Calculated properties

1. intermetallic MoRh (P4/mmm): LDA mean density of states in a window of roughly ±0.4 eV centred on E_F 0.643 states/eV per atom
2. Sn3Pb3SeSTe4 (Pm), 1:1 superlattice: r2SCAN heat of formation -0.42 eV per atom
3. BAl2PSb2 (Imm2): r2SCAN heat of formation 0.00 eV per atom
4. intermetallic MnCu4ZnAl2 (P4/mmm): MS0 total magnetic moment per atom 0.47 μB per atom
5. zirconium tin sulfide ZrSnS4 (I-4): PBEsol Hill shear modulus 5.75 GPa, VRH-averaged elastic modulus E 14.58 GPa, C11 15.42 GPa, C12 3.40 GPa, C13 13.48 GPa, C33 27.39 GPa
6. Ti3Al (P63/mmc): r2SCAN ρ_calc 4.276 g/cc, average nearest-neighbor distance 2.818 Å, unit cell dimension a 5.747 Å, unit cell dimension c 4.631 Å, mean bond length at the Al site for 12-fold coordination 2.851 Å [expt.: density = 4.2 g/cm³, a = 5.775, c = 4.638 Å (α2 (DO19))]
7. ordered Mg2Zn0.5Hg0.5As2 (P3m1), 2:2 superlattice: HSEsol median energy of optical transitions 3.791 eV
8. Ca2PN3 (Cmc2_1): PBEsol+D3(BJ) hole eff. mass (directional harmonic avg.) 1.690 m₀
9. intermetallic Hf3Au (P4/mmm): r2SCAN mean density of states in a window of roughly ±0.4 eV centred on E_F 0.814 states/eV per atom
10. HfTiAg2 (P21/m), 2 + 2 superlattice: r2SCAN ρ_calc 9.950 g/cc, average nearest-neighbor distance 2.887 Å, unit cell dimension a 6.009 Å, b 3.011 Å, unit cell dimension c 8.156 Å, β (conventional cell) 90.14 °
11. intermetallic Hf4Fe3Ir (P4/mmm): BEEF-vdW mean density of states in a window of roughly ±0.4 eV centred on E_F 0.583 states/eV per atom, spin polarisation of the electronic states near the Fermi level 40.30 %, maximum site-projected spin moment 0.629 μB, magnetocrystalline anisotropy energy (positive for an easy axis) -0.006 meV per atom, magnetocrystalline anisotropy energy per unit volume (positive values favor an easy axis) -0.060 MJ/m³, μ_orb of the most magnetic element 0.012 μB
12. Cu2GeSTe2 (Imm2): r2SCAN+SOC (remark: doubtful: it includes the strain energy of another functional's geometry) heat of formation -0.17 eV per atom